InAlP2 (space group P-4m2), Li on In's site by DD-RSH-CAM (remark: may be too deep) → zero phonon line (electron capture at charge -1) 1.67 eV, relaxation energy (electron capture at charge -1) 0.22 eV, mean phonon energy (electron capture at charge -1) 38 meV, lower bound on the Huang Rhys factor (electron capture at charge -1) 5.9, classical barrier to nonradiative capture (electron capture at charge -1) 2.35 eV, emission peak if radiative (electron capture at charge -1) 1.45 eV
bare Cu(110), C atom (in C2H5; bonded to 2 H and C, and to 2 Cu of the surface) of the adsorbed product of the step ZnEt2 → ZnEt* + Et*, coverage 0.93 per nm² by RPBE ΔSCF on r²SCAN+rVV10 geometries (remark: its lab check passed, but had no case like this; the product may have lower forms) → core-level C 1s binding energy (from the Fermi level, calibrated to one measured line) 283.53 eV
Hf0.5Zr0.5O2 on SiO2/Si(001), O atom (bonded to 2 Si at 1.60 to 1.62 Å with an angle of 131°; 5.0 Å from the defect's centre; 2.5 Å into the amorphous SiO2 from the SiO2/Hf0.5Zr0.5O2 interface nearest the channel's lower face) at an O vacancy (charge +2; 0.9 Å into the amorphous Hf0.5Zr0.5O2 from the SiO2/Hf0.5Zr0.5O2 interface nearest the channel's lower face) in a stack by r²SCAN ΔSCF on HSE06 geometries (remark: atoms' shifts narrowly missed their lab check; one small model of the interface; includes a wider rearrangement of the stack; atoms move off their sites) → core-level O 1s binding-energy shift (relative to the same atom without the defect) -0.20 eV
HfZrO4 (HZO) (space group Pc, monoclinic), Sc-Y pair (Sc_Hf–Y_Hf), polar orthorhombic phase, Hf and Zr in alternate (001) planes, charge -1, spin 1/2, about C1 symmetry, nucleus: Y with 7 O at 2.16 to 2.43 Å, part of the defect, 2.43 Å from the atom with the most spin by HSE06 (remark: this charge is never the stable one) → net spin on the atom (in its Voronoi cell) 0.005 electrons, net p spin on the atom (in its PAW sphere) 0.007 electrons, net d spin on the atom (in its PAW sphere) 0.002 electrons, net f spin on the atom (in its PAW sphere) 0.002 electrons
wurtzite gallium nitride (space group P63mc, hexagonal), Sc-vacancy pair (Sc_Ga–V_Ga), charge 0, spin 3/2, about Cs symmetry, nucleus: Ga with 4 N at 1.92 to 1.94 Å, 3.9 Å from the atom with the most spin, mean of 2 alike by DD-PBE0 on HSE06 geometries → quadrupole coupling eQVzz/h of ⁶⁹Ga 11.7 MHz, net spin on the atom (in its Voronoi cell) -0.005 electrons
the aqueous conversion of [Cu(H2O2)(O2)(H2O)4]⁺ (octahedral, triplet, ligand bound by 1 O and 1 OH, protonated at O and coordinated O) to [Cu(H2O2)(O2)(H2O)3]⁺ (octahedral, singlet, ligand bound by 2 O and 1 OH, protonated at O and coordinated O), balanced by liquid water; ligand, in any protonation state: peroxide by r²SCAN-D4/SMD//B3LYP-D4 with no outer waters (remark: not checked against measurements; a ligand is largely a radical, so the oxidation state is only formal) → standard Gibbs energy change at 25 °C 62.6 kJ/mol
polar orthorhombic (Pca21) HfO2 with Sr on 6.25% of the cation sites and compensating vacancies on 3.12% of the O sites, (001) film at 0% biaxial strain, one quasi-random Hf30Sr2O62 cell, uniform polarization reversal through the tetragonal structure by r²SCAN+rVV10 (remark: the tetragonal structure is distorted) → volume per cation site (at the transition state) 33.67 Å³, calculated band gap (at the transition state) 4.31 eV
La2Si2O7 glass, one Kr atom, in the limiting constriction of one cell, whose centre lies 1.98 Å from the nearest atom of the undistorted network, shortest contact 2.78 Å for Kr···O by PBE0-D3(BJ) on r²SCAN+rVV10 geometries (remark: not checked against measurements; a learned potential made the glass; bonds of the glass change; the gas only turns or shifts at the saddle; a lower path may be missing) → barrier to permeation (highest point of the easiest path through the glass, relative to the free gas) 3.21 eV